Computed values

When a neutral H interstitial in Na3HfF8 (Cmcm) (24-atom cell) is calculated with DFT-PBE, the maximum displacement of a host atom from its unrelaxed position is 0.526 Å.
We ran DFT-PBEsol on a neutral O vacancy (next to 1 Hf and 1 Zr) in HfZr3O8 (P-42m) (24-atom cell) and found that its maximum displacement of a host atom from its unrelaxed position is 0.114 Å.
When a neutral interstitial hydrogen atom in zinc aluminate spinel (Fd-3m, cubic) (28-atom simulation cell) is calculated with DFT-PBEsol, the maximum displacement of a host atom from its unrelaxed position is 0.037 Å.
We ran DFT-PBEsol on a neutral interstitial krypton atom in GeN2OSi (Cm, monoclinic) (-2.25% biaxial strain in the (100) plane of the ordered structure, 30-atom supercell) and found that its maximum displacement of a host atom from its unrelaxed position is 0.363 Å.
When a neutral interstitial oxygen atom in BC8 silicon (32-atom simulation cell) is calculated with DFT-r2SCAN, the maximum displacement of a host atom from its unrelaxed position is 0.390 Å.
We ran DFT-PBEsol on a neutral interstitial hydrogen atom in rock-salt thallium bromide (32-atom simulation cell) and found that its maximum displacement of a host atom from its unrelaxed position is 0.426 Å.
We ran PBE+D3(BJ) on a neutral native tantalum interstitial in MoS3TaTe (P3m1, trigonal) (24-atom simulation cell) (remark: doubtful: the result may have an error that comes from the set-up or the analysis) and found that its maximum displacement of a host atom from its unrelaxed position is 3.065 Å.
We ran DFT-PBEsol on a neutral oxygen vacancy (4-fold site) in ordered Hf0.5Zr0.25Ti0.25O2 (P-42m, tetragonal) (24-atom simulation cell) and found that its maximum displacement of a host atom from its unrelaxed position is 0.140 Å.
When a neutral interstitial hydrogen atom in ordered K0.2Na0.8Cl (Immm, orthorhombic) (30-atom simulation cell) is calculated with DFT-PBEsol, the maximum displacement of a host atom from its unrelaxed position is 0.128 Å.
We ran DFT-r2SCAN on a neutral O interstitial in In2O3 (Pbca) (40-atom cell) and found that its maximum displacement of a host atom from its unrelaxed position is 0.668 Å.
When a neutral H interstitial in Ag3CuI4 (P-43m) (32-atom cell) is calculated with DFT-PBE, the maximum displacement of a host atom from its unrelaxed position is 1.232 Å.
When a neutral native platinum interstitial in PtS2Se2Sn (Pm, monoclinic) (24-atom simulation cell) is calculated with PBE+D3(BJ), the maximum displacement of a host atom from its unrelaxed position is 0.508 Å.
When a neutral oxygen vacancy (2-fold site) in monoclinic zinc tungstate (24-atom simulation cell) is calculated with DFT-PBEsol, the maximum displacement of a host atom from its unrelaxed position is 0.179 Å.
When a neutral native molybdenum interstitial in MoNbTe4 (P-6m2, hexagonal) (24-atom simulation cell) is calculated with rVV10, the maximum displacement of a host atom from its unrelaxed position is 0.419 Å.
We ran DFT-PBE on a neutral Ti interstitial in ZrTiH2 (Pmmm) (32-atom cell) and found that its maximum displacement of a host atom from its unrelaxed position is 1.092 Å.
We ran DFT-PBE on a neutral interstitial oxygen atom in rhombohedral bismuth (R-3m, rhombohedral) (32-atom simulation cell) and found that its maximum displacement of a host atom from its unrelaxed position is 0.735 Å.
When a neutral Mg vacancy (site 1 of 2) in C14 Mg2Y (P63/mmc) (36-atom cell) is calculated with DFT-r2SCAN, the maximum displacement of a host atom from its unrelaxed position is 0.060 Å.
When a neutral oxygen vacancy in hafnium oxide (HfO2) (P42/nmc, tetragonal) (24-atom simulation cell, +1% equibiaxial strain parallel to (001)) is calculated with DFT-PBE, the maximum displacement of a host atom from its unrelaxed position is 0.075 Å.
We ran DFT-PBE on a neutral interstitial hydrogen atom in wurtzite aluminum nitride (P63mc, hexagonal) (48-atom simulation cell) and found that its maximum displacement of a host atom from its unrelaxed position is 0.528 Å.
When a neutral interstitial hydrogen atom in ordered Al0.75In0.25Sb (P-43m, cubic) (32-atom simulation cell) is calculated with DFT-PBEsol, the maximum displacement of a host atom from its unrelaxed position is 0.963 Å.
We ran DFT-PBEsol on a neutral As interstitial in Al2PAs (R3m) (28-atom cell) and found that its maximum displacement of a host atom from its unrelaxed position is 1.078 Å.
When a neutral native silicon interstitial in CGeSiSn (P3m1, trigonal) (32-atom simulation cell) is calculated with DFT-r2SCAN, the maximum displacement of a host atom from its unrelaxed position is 1.448 Å.
We ran DFT-PBEsol on a neutral native germanium interstitial in ordered GeS0.5Te0.5 (Pm, monoclinic) (32-atom simulation cell) and found that its maximum displacement of a host atom from its unrelaxed position is 0.813 Å.
When a neutral interstitial hydrogen atom in ordered In0.25Ga0.75Se0.75S0.25 (P3m1, trigonal) (32-atom simulation cell) is calculated with PBE+D3(BJ), the maximum displacement of a host atom from its unrelaxed position is 0.510 Å.